At the r2SCAN+rVV10 level, the reaction HfCp(NMe2)3 → C11H22HfN3* + H* (by C-H scission; HfCp(NMe2)3 = (cyclopentadienyl)tris(dimethylamido)hafnium) at a full inhibitor layer of aniline (bound by aniline → C6H6N* + ½ H2; 2.0 per nm²), less one molecule per cell, on clean W(110) (1.48 nm² supercell) (remark: an unconfirmed saddle) shows an atoms-in-molecules (AIM) charge of the reacting C atom at the transition state of -0.54 e and an atoms-in-molecules (AIM) charge of the reacting H atom at the transition state of -0.20 e.
At the r2SCAN+rVV10 level, the reaction Hf(OtBu)4 → C16H35HfO4* + H* (by C-H scission; Hf(OtBu)4 = tetrakis(tert-butoxo)hafnium) at a full inhibitor layer of 3-hexyne (bound by hexyne → C6H9* + ½ H2; 3.2 per nm²) on clean Ru(0001) (1.57 nm² supercell) (remark: an unconfirmed saddle; the inhibitors move aside, over an unknown barrier) shows an atoms-in-molecules (AIM) charge of the reacting C atom at the transition state of -0.19 e and an atoms-in-molecules (AIM) charge of the reacting H atom at the transition state of -0.08 e.